First-principles data

formula; system; theory; remark; Cd 3d E_B(defective) − E_B(pristine) in the initial-state picture for an atom 5.7 Å from the defect centre [eV]; initial-state Te 3d core-level binding-energy shift relative to the perfect crystal, averaged over 2 atoms 6.0 Å from the defect center [eV]; initial-state Te 3d core-level binding-energy shift relative to the perfect crystal, averaged over 2 atoms 6.1 Å from the defect center [eV]; initial-state Te 3d core-level binding-energy shift relative to the perfect crystal, averaged over 4 atoms 6.2 Å from the defect center [eV]; Te 3d E_B(defective) − E_B(pristine) in the initial-state picture for an atom 6.9 Å from the defect centre [eV]; Te 3d E_B(defective) − E_B(pristine) in the initial-state picture for an atom 7.0 Å from the defect centre [eV]
zinc-blende CdTe; P_Te-V_Te associate, charge +1; r²SCAN; such values missed their lab check, which had only other elements; 0.69; 0.06; 0.06; 0.40; 0.03; 0.41